Simulation summary

formula & system & functional & remark & ferroelectric switching barrier [meV per formula unit] & ΔE between final and initial polarization states, E_final − E_initial, with dopants kept on their original sites [meV per formula unit] & Ps = ΔP/2 along the c axis [μC cm⁻²] \\
\hline
polar Pca2₁ phase of HfO2 with 6.25 cat.% Y and compensating vacancies on 1.56% of O sites & ε = -3% (biaxial), (001) film, Hf30Y2O63 SQS supercell, uniform P reversal, spacer and polar layers trading places & DFT (PBEsol) & not checked against measurements & 65.3 & 25.1 & 58.0 \\